According to ωB97M-V//ωB97X-D3(BJ), the gas-phase dissociation Mo(CO)3(CNMe)⁻ → Mo(CO)3 + CNMe⁻ (as loosely held pieces) (CNMe: methyl isocyanide) (remark: not checked against measurements) has a dissociation energy at 0 K of 2.94 eV.